Formula	Space group	System	Method	Remark	Result
amorphous gallium zinc oxide with an atomic Ga:Zn ratio of 5:1	-	O atom (of a hydroxyl; neighbours Ga at 1.95 Å (which has 4 O), Ga at 1.99 Å (5 O); H at 0.977 Å; 0.98 Å from the defect) at interstitial H (charge +1; as a hydroxyl; nearest metals Ga at 2.5 Å, Ga at 2.5 Å, Zn at 2.6 Å, Zn at 2.9 Å and Ga at 3.1 Å), 1 eV smearing, energy calibration from the experimental ZnO peak position	r2SCAN with half a core hole	not checked against measurements; a learned potential made the glass	O K-edge XAS peak cross-section (1st of 2 peaks) 1.00 Mb; absolute height of the 2nd of 2 peaks in the oxygen K-edge absorption spectrum 1.65 Mb
wurtzite ZnO	P63mc	S on O's site, charge 0, C3v symmetry, atom: the defect's S, with 4 Zn as neighbours	DFT (r2SCAN)	-	ω$_{E}$ (stiffest axis, all other atoms clamped) 338 cm-1; ν̃_E (intermediate-stiffness axis, all other atoms fixed) 337 cm-1; Einstein wavenumber along the softest principal axis (all other atoms fixed) 335 cm-1
hydroxylated α-cristobalite SiO$_{2}$(101) (single silanols, 4.9 OH/nm²)	-	band of the bend of OH bonded to Si (mixed with the Si-O stretch of OH bonded to Si; motion of the slab's own bonds; the lower in wavenumber of 2 such; one mode per cell) at the reacting site before the step O-SiMe3* + ZrCl4 → O-ZrCl3* + SiMe3Cl (earlier: SiMe3(NMe2) binds at O-H and loses NMe2 as HNMe2), in-plane cell area of 1.6 nm²	DFT (PBEsol)	such values missed their lab check in r2SCAN+rVV10	wave number (harmonic) 874 cm-1
hydroxylated (001) surface of anatase TiO$_{2}$ with 4.7 terminal OH groups per nm²	-	surface Ti atom (bonded to 5 O, and to O of the adsorbate; 1.6 Å below the adsorbate-free surface's top heavy atom) beside intact adsorbed EtOH, surface coverage 0.78 nm⁻²	PBEsol ΔSCF on r2SCAN+rVV10 geometries	the real surface's full reconstruction is left out; its calibration, in a metal, may not carry over; less sure for a transition metal in a compound	Ti 2p3/2 binding energy (referenced to the vacuum level of the adsorbate-free surface, calibrated to one measured line) 463.09 eV